First-principles data

We ran r2SCAN+rVV10 on a small electron polaron in rhombohedral CdGaSbS (space group R3m, #160) (remark: no self-trapped carrier was found) and found that its trapping energy E$_{trap}$ is 0.00 eV. When a small electron polaron in kesterite Ag$_2$ZnSiSe$_4$ is calculated with r2SCAN (remark: no self-trapped carrier was found), the trapping energy E$_{trap}$ is 0.00 eV. When a self-trapped hole (STH) in trigonal AgZnAlF$_6$ (space group P-31c, #163) is calculated with r2SCAN, the trapping energy E$_{trap}$ is 1.38 eV, the trap level above the valence band edge is 3.05 eV, the energy cost of the lattice distortion is 1.67 eV and the hopping barrier is 0.53 eV. When a small electron polaron in tetragonal Ba$_4$Bi$_2$O (space group I4mm, #107) is calculated with r2SCAN+rVV10 (remark: no self-trapped carrier was found), the trapping energy E$_{trap}$ is 0.00 eV.